orthorhombic Sr₅Si₂P₆ in Pbam, #55 was studied in hybrid DFT (HSE06), where its calculated band gap equals 0.87 eV.
Within hybrid DFT (HSE06), orthorhombic Bi₃NbO₇ in C222₁, #20 is found to have a calculated band gap of 3.01 eV.
tetragonal KCuO in I4/mmm, #139 was studied in hybrid DFT (HSE06), where its calculated band gap equals 2.84 eV.
Within hybrid DFT (HSE06), rhombohedral MgZr(BO₃)₂ in R3̄, #148 is found to have a calculated band gap of 6.13 eV.